First-principles data

C-type Y2O3, Hf_{Y}–O_{i} center, most stable geometry for each charge state by hybrid DFT (HSE06) (remark: the supercell may bias an open shell's anisotropy; unreliable, as a carrier is only weakly bound; not checked against measurements) → ΔE_form at ε_vol = -1.5% (hydrostatic), q = -2, E_F at VBM 57 meV, ΔE_form at ε_vol = +1.5% (hydrostatic), q = -2, E_F at VBM -57 meV, E_f(ε) − E_f(0) for charge state q = -2 with E_F at the VBM, biaxial strain ε = -2% in the (001) plane, most favorable orientation 47 meV, E_f(ε) − E_f(0) for charge state q = -2 with E_F at the VBM, biaxial strain ε = +2% in the (001) plane, most favorable orientation -151 meV, E_form(ε = -1%) − E_form(ε = 0), uniaxial σ ∥ [110], q = -2, E_F = E_V, lowest-energy orientation -12 meV, E_form(ε = +1%) − E_form(ε = 0), uniaxial σ ∥ [110], q = -2, E_F = E_V, lowest-energy orientation -51 meV
ordered Hf0.5Zr0.5O2 in Pc, no. 7, Mg_{Hf}–Sr_{Hf} center, ordered alloy, ground-state structure in each charge state by hybrid DFT (HSE06) (remark: not checked against measurements) → ΔE^f (q = 0, hydrostatic, ΔV/V_0 = -1.5%) 244 meV, ΔE^f (q = 0, hydrostatic, ΔV/V_0 = +1.5%) -253 meV, formation energy at -2% (001) biaxial strain relative to the unstrained crystal, q = 0 76 meV, formation energy at +2% (001) biaxial strain relative to the unstrained crystal, q = 0 -194 meV, strain-induced shift in formation energy for charge state q = 0, uniaxial stress along [100], ε = -1% 4 meV, strain-induced shift in formation energy for charge state q = 0, uniaxial stress along [100], ε = +1% -8 meV
BN in F-43m, O on N's site next to S on N's site, in its lowest form at each charge by hybrid DFT (HSE06) (remark: not checked against measurements) → ΔE^f (q = 0, hydrostatic, ΔV/V_0 = -1.5%) 490 meV, ΔE^f (q = 0, hydrostatic, ΔV/V_0 = +1.5%) -483 meV, change in defect formation energy at -2% biaxial strain in the (001) plane, most favorable orientation, charge state 0 594 meV, change in defect formation energy at +2% biaxial strain in the (001) plane, most favorable orientation, charge state 0 -1199 meV, strain-induced shift in formation energy for the lowest-energy defect orientation, uniaxial stress along [110], -1% strain, q = 0 134 meV, strain-induced shift in formation energy for the lowest-energy defect orientation, uniaxial stress along [110], +1% strain, q = 0 -454 meV
GaN (gallium nitride), Ca_{Ga}–Ga_{i} center, most stable geometry for each charge state by hybrid DFT (HSE06) (remark: not checked against measurements) → ΔE^f (q = 0, hydrostatic, ΔV/V_0 = -1.5%) 561 meV, ΔE^f (q = 0, hydrostatic, ΔV/V_0 = +1.5%) -547 meV, formation energy at -2% (001) biaxial strain relative to the unstrained crystal, q = 0 715 meV, formation energy at +2% (001) biaxial strain relative to the unstrained crystal, q = 0 -810 meV, strain-induced shift in formation energy for the lowest-energy defect orientation, uniaxial stress along [100], -1% strain, q = 0 73 meV, strain-induced shift in formation energy for the lowest-energy defect orientation, uniaxial stress along [100], +1% strain, q = 0 -190 meV
4H-SiC in P63mc, Ga on Si's site next to Sc on Si's site, in its lowest form at each charge by hybrid DFT (HSE06) (remark: the spin is unsure; not checked against measurements) → ΔE^f (q = 0, hydrostatic, ΔV/V_0 = -1.5%) 285 meV, ΔE^f (q = 0, hydrostatic, ΔV/V_0 = +1.5%) -280 meV, formation energy at -2% (001) biaxial strain relative to the unstrained crystal, q = 0 803 meV, formation energy at +2% (001) biaxial strain relative to the unstrained crystal, q = 0 -838 meV, strain-induced shift in formation energy for the lowest-energy defect orientation, uniaxial stress along [100], -1% strain, q = 0 150 meV, strain-induced shift in formation energy for the lowest-energy defect orientation, uniaxial stress along [100], +1% strain, q = 0 -173 meV
beta-Ga2O3 in C2/m, no. 12, Si_{Ga}–Zn_{Ga} center, most stable geometry for each charge state by hybrid DFT (HSE06) (remark: the supercell may bias an open shell's anisotropy; not checked against measurements) → ΔE_form at ε_vol = -1.5% (hydrostatic), q = +1, E_F at VBM -10 meV, ΔE_form at ε_vol = +1.5% (hydrostatic), q = +1, E_F at VBM 6 meV, formation energy at -2% (001) biaxial strain relative to the unstrained crystal, charge state +1, Fermi level at the valence band maximum 65 meV, formation energy at +2% (001) biaxial strain relative to the unstrained crystal, charge state +1, Fermi level at the valence band maximum -10 meV, formation energy relative to the unstrained crystal at -1% strain under [100] uniaxial stress, charge +1, Fermi energy at the valence band edge 37 meV, formation energy relative to the unstrained crystal at +1% strain under [100] uniaxial stress, charge +1, Fermi energy at the valence band edge -38 meV
low quartz (SiO2), C_{O}–K_{i} center, most stable geometry for each charge state by hybrid DFT (HSE06) (remark: the supercell may bias an open shell's anisotropy; depends on the cell's size; not checked against measurements) → ΔE_form at ε_vol = -1.5% (hydrostatic), q = +1, E_F at VBM 126 meV, ΔE_form at ε_vol = +1.5% (hydrostatic), q = +1, E_F at VBM -110 meV, formation energy at -2% (001) biaxial strain relative to the unstrained crystal, charge state +1, Fermi level at the valence band maximum 359 meV, E_form(ε = -1%) − E_form(ε = 0), uniaxial σ ∥ [100], q = +1, E_F = E_V, lowest-energy orientation 56 meV, E_form(ε = +1%) − E_form(ε = 0), uniaxial σ ∥ [100], q = +1, E_F = E_V, lowest-energy orientation -105 meV
m-HfO2, Al_{Hf}–Sn_{Hf} center, most stable geometry for each charge state by hybrid DFT (HSE06) (remark: not checked against measurements) → ΔE_form at ε_vol = -1.5% (hydrostatic), q = -3, E_F at VBM 248 meV, ΔE_form at ε_vol = +1.5% (hydrostatic), q = -3, E_F at VBM -201 meV, formation energy at -2% (001) biaxial strain relative to the unstrained crystal, charge state -3, Fermi level at the valence band maximum 351 meV, formation energy at +2% (001) biaxial strain relative to the unstrained crystal, charge state -3, Fermi level at the valence band maximum -358 meV, formation energy relative to the unstrained crystal at -1% strain under [100] uniaxial stress, charge -3, Fermi energy at the valence band edge 198 meV, formation energy relative to the unstrained crystal at +1% strain under [100] uniaxial stress, charge -3, Fermi energy at the valence band edge -200 meV